Computed values

We ran ωB97M-V//ωB97X-D3(BJ) on loss of I⁺ from gas-phase SiF2BrI⁺ leaving neutral SiF2Br (remark: not checked against measurements) and found that its ΔE of dissociation at 0 K is 3.42 eV.
When the gas-phase dissociation CFClBr⁻ → CFCl⁻ + Br is calculated with ωB97M-V//ωB97X-D3(BJ) (remark: not checked against measurements), the ΔE of dissociation at 0 K is 2.96 eV.
When formation of the NO⁻ fragment ion from gas-phase Rh(CO)3(NO)⁻ by neutral loss of Rh(CO)3 is calculated with ωB97M-V//ωB97X-D3(BJ) (remark: not checked against measurements; the double hybrid and the other functionals disagree), the ΔE of dissociation at 0 K is 2.56 eV.
We ran ωB97M-V//ωB97X-D3(BJ) on the gas-phase dissociation HfCl3(OiPr)⁺ → HfCl3⁺ + OiPr (remark: not checked against measurements) and found that its ΔE of dissociation at 0 K is 3.12 eV.